Computed values

Q: What does r2SCAN+rVV10 give for a (1 1 0)-oriented surface of Ir₄Ni₅ (I4/mmm) (5.5 Å thick)?
A: The E_surf is 3.2 J/m2.

Q: What does optB88-vdW give for a (0 1 0)-oriented surface of LiSeAsS (Cm) (5.3 Å thick)?
A: The calculated bandgap energy is 1.3 eV.

Q: What does DFT-HSE06 give for the (11-20) surface of CsSrBr3 (R3c) (12.5 Å film)?
A: The conduction band minimum below the vacuum level is 2.0 eV.

Task: estimate the DFT-PBEsol result for a (101̄0)-oriented surface of CuAuO₂ (P6₃/mmc) (7.7 Å thick).
Answer: magnetic moment 0.0 μ_B/atom